Calculated properties

DFT-HSE06 predicts that a vacant Si site near the interface of SiO2 on 4H-SiC(11-20) (in 4H-SiC, 5.3 Å from interface 1, site coordinated by 4 C) (remark: one site in one model; this method missed its lab check) has a Fermi contact term of the C-13 hyperfine interaction on the highest-spin-density atom, charge state -2 of 62.3 MHz.